crystal  space group  functional  remark  result  expt.
TaAlLi₂O₅  No. 129  r2SCAN+D4  -  heat of formation -2.94 eV/atom  -
NaInS2  R-3m  DFT-r2SCAN  -  D_calc 4.00 g/cm³; E_hull (compound itself excluded from the hull) -72 meV/atom; crystal binding energy relative to isolated atoms 3.45 eV/atom  -
Co₃Li₅O₈  No. 22  r2SCAN+U  -  heat of formation -1.65 eV/atom  -
Ca2Ir2AsP  P21  DFT-r2SCAN  -  heat of formation -1.00 eV/atom  -
CsCl-type cesium bromide  -  DFT-PBE  -  D_calc 4.18 g/cm³; E_hull (compound itself excluded from the hull) 40 meV/atom; crystal binding energy relative to isolated atoms 2.82 eV/atom  density 4.44 g/cm³ (Tl-activated scintillator), cohesive energy 139.7 kcal/mol (experimental atomization energy per formula unit)
Mo₃TeSe₄S  No. 156  r2SCAN+rVV10  -  heat of formation -0.69 eV/atom  -
Pd₃LaO  No. 129  DFT-r2SCAN  -  heat of formation -1.34 eV/atom  -
Fe₂Na₃O₆  No. 12  DFT-r2SCAN  the magnetic order is undecided  magnetic moment per atom 0.00 μ_B/atom  -
Mn₂CuNaF₈  No. 2  r2SCAN+U  -  cell volume per atom 12.4 Å³ per atom  -
ordered Mg₀.₅Zn₀.₅Au  No. 225  DFT-PBE  -  heat of formation -0.43 eV/atom  -
GaEu  No. 63  DFT-PBE  -  max. atomic moment 6.80 μ_B; magnetisation μ_0M 1.54 T; absolute value of the spin polarization at E_F 51 %; min(E_non-FM) − E_FM 5 meV per magnetic atom  -
Li₄Si₃O₈  No. 82  DFT-r2SCAN  -  cell volume per atom 10.1 Å³ per atom  -
aluminum monoxycarbide (Al₂CO)  No. 26  DFT-r2SCAN  -  D_calc 3.07 g/cm³; crystal binding energy relative to isolated atoms 5.84 eV/atom  Al2CO (wurtzite, P63mc): density 3.09 g/cm³ (X-ray density)
TlLiSe₂  No. 164  HSEsol  -  theoretical minimum direct band gap 1.24 eV; theoretical energy gap including spin-orbit interaction 0.70 eV; D_calc 7.02 g/cm³; E_hull (compound itself excluded from the hull) 118 meV/atom  -
Sr2CrS3  P4/nmm  DFT-r2SCAN  -  heat of formation -1.85 eV/atom  -
PuUO₄  No. 123  DFT-r2SCAN  -  magnetic moment per atom 1.00 μ_B/atom  -